Computed values

NiRuGeSi (Pmn2_1)
functional: SevenNet-0 (machine-learned potential)
ΔE_f: -0.47 eV/atom

wurtzite GaN (P63mc)
functional: DFT-PBE
minimum optical phonon frequency ω_min at the Γ point (imaginary modes negative): 137.4 cm^-1
mean high-frequency relative permittivity: 5.991
n_avg (long-wavelength limit, mean over directions): 2.448
observed: electronic permittivity = 5.3, refractive index = 2.4 (hexagonal)